First-principles data

Hg6AsP3Cl4 in No. 1 by r2SCAN+D3(BJ) => average volume per atom 27 Å^3/atom
TiNb in No. 129 by r2SCAN+rVV10 => mean density of states in a window of roughly ±0.2 eV centred on E_F 1.563 states/eV per atom, average v_F 3.453 10⁵ m/s
AuCuSn2 in No. 164, neutral vacancy on the Au sublattice (VAu) (next to 2 Au and 6 Sn), 36-atom cell by HSE03 => mean density of states in a window of roughly ±0.4 eV centred on E_F 0.311 states/eV per atom
InGaWO6 in No. 113, neutral Ga antisite on the W site (GaW), 36-atom cell, from the pure elements by PBEsol => energy of formation 7.4 eV
Ca2AuO2Br in R-3m, (11-20) surface, 9.4 Å film by HISS+SOC => electron affinity χ 1.7 eV
SrPd4In in No. 216, neutral Pd antisite on the In site (PdIn), 24-atom cell, from the pure elements by SevenNet-l3i5 (machine-learned potential) => energy of formation 1.2 eV
Hg3Zn3Se4Te2 in No. 8, neutral Zn self-interstitial (Zn_i), 36-atom cell, from the pure elements by rev-vdW-DF2 (remark: doubtful: it includes the strain energy of another functional's geometry) => energy of formation 0.4 eV
CaCu2As2 in P4/nmm, (100) surface, 6.2 Å film by r²SCAN => surface energy 0.8 J/m²
MgMn4O8 in No. 5, S substituting for O (SO) (site 4 of 4), 1 in 16 by HSE06 => calculated largest spacing between adjacent energy levels near the Fermi level 1.808 eV, calculated energy gap between occupied and unoccupied states 1.808 eV, total spin moment per cell 0.000 μ_B, largest local spin magnetic moment μ_spin 3.433 μ_B
LaCoNiP2 in No. 119 by HSE06 => magnetization M 0.4 μ_B/atom
LaY2B6 in No. 166 by HSEsol => average volume per atom 13 Å^3/atom
InGaBi2(110) in No. 122, 6.9 Å film by HSE06 (remark: doubtful: it includes the strain energy of another functional's geometry) => surface energy 0.3 J/m²
GaAl4N5 in No. 82 by LAK => calculated direct gap E_g,dir 4.734 eV
Mg2AuAg in No. 225, Li substituting for Mg (LiMg), 1 in 16 by HSE06 => mean density of states in a window of roughly ±0.4 eV centred on E_F 0.236 states/eV per atom
Nb3S4 in P63/m by GFN1-xTB (tight binding) => mean density of states in a window of roughly ±0.4 eV centred on E_F 1.033 states/eV per atom
InAlPAs in No. 25 by PET-OMat-S (machine-learned potential) => average volume per atom 25 Å^3/atom
MgTaRuIr(110) in No. 216, 6.6 Å film by LDA => electron work function 4.3 eV
CrNi5 in No. 189 by MEAM (force field) (remark: without LO-TO splitting) => ω_max(Γ) 285 1/cm
Ti4In2C in No. 141 by r²SCAN => average volume per atom 16 Å^3/atom
AuCu2SbS4 in Fmm2 by PET-OMat-S (machine-learned potential) => average volume per atom 21 Å^3/atom
Ni5GaBi in No. 123, Sn substituting for Bi (SnBi), 1 in 4 by rVV10 => mean density of states in a window of roughly ±0.4 eV centred on E_F 0.778 states/eV per atom
InAlSbAs(11-20) in No. 156, 8.6 Å film by HSE06 => calculated bandgap energy 1.8 eV
TaMoS3Se in No. 156, Bi substituting for Se (BiSe) (next to 3 Ta), 1 in 6 by SevenNet-l3i5 (machine-learned potential) (remark: doubtful: it includes the strain energy of another functional's geometry) => ΔE_sub 1.4 eV
Sr2Ir4InSb3 in No. 21, Ga substituting for Sb (GaSb) (4-fold site), 1 in 9 by r²SCAN => ΔE_sub 0.2 eV